Simulation summary

## a free-standing (001) film of 6 cation layers cut from antipolar orthorhombic (Pbca) ZrO2, indexed on a 10.1 × 5.3 × 5.1 Å cell, bare, doped with 1 Sr for Zr and 1 O vacancy per 53 Å² cell, dopants in the second cation layer
LDA on r2SCAN+rVV10 geometries results
remark: not checked against measurements; includes a lasting rearrangement of the host
solution energy (taking up rock-salt SrO and giving off monoclinic ZrO2): -0.345 eV per Sr
change on doping in the vacuum-level step (face near the dopants minus far face): 1.81 eV